1. tetragonal Cs<sub>4</sub>PdAu<sub>4</sub> [I4/mmm]: GGA-PBE net magnetization 0.0 μ_B/atom
2. monoclinic CsPbI<sub>3</sub> [P2<sub>1</sub>/m]: HSE06 hybrid DFT calculated minimum direct energy gap 2.88 eV
3. Co2CrCl6 [Pnnm]: r2SCAN+U+rVV10 net magnetization 0.0 μ_B/atom
4. tetragonal Ti<sub>2</sub>MnCo<sub>5</sub>B<sub>2</sub> [P4/mbm]: GGA-PBE enthalpy of formation -0.5 eV per atom
5. TlCl2 [R3m]: r2SCAN+rVV10 calculated minimum direct energy gap 2.12 eV
6. monoclinic ThTi<sub>2</sub>O<sub>6</sub> [C2/m]: r2SCAN meta-GGA optical dielectric constant calculated with r2SCAN 5.05
7. tetragonal KIr<sub>2</sub>Ga<sub>2</sub> [I4/mmm]: r2SCAN meta-GGA modulus of elasticity in shear 39 GPa, Young's modulus 100 GPa
8. RbKSiF6 [F-43m]: r2SCAN meta-GGA atomic volume 16 A^3/atom
9. tetragonal K<sub>2</sub>NiF<sub>4</sub> [I4/mmm]: HSE06 hybrid DFT enthalpy of formation -2.7 eV per atom
10. monoclinic NiMn<sub>2</sub>Se<sub>4</sub> [C2/m]: r2SCAN+rVV10 enthalpy of formation -0.7 eV per atom
11. CrThF6 [P2/c]: r2SCAN+rVV10 D<sub>calc</sub> 5.65 g cm⁻³, formation energy ΔE<sub>cp</sub> relative to the most competing phases 55 meV per atom, cohesive energy 5.70 eV per atom
12. rock-salt HfC: r2SCAN meta-GGA net magnetization 0.0 μ_B/atom